LAK on r2SCAN geometries predicts that a Ga atom (bonded to 4 O; 3.62 Å from the defect) at an O vacancy (charge +2; the missing O was bonded to 3 In; nearest metals In at 2.3 Å, In at 2.5 Å, In at 2.7 Å, In at 3.2 Å and Ga at 3.5 Å) in amorphous InGaZnO$_4$ cooled from the melt at 270 K/ps (remark: such values missed their lab check; a learned potential made the glass) has a ⁷¹Ga QCC (C_Q) of 13.0 MHz.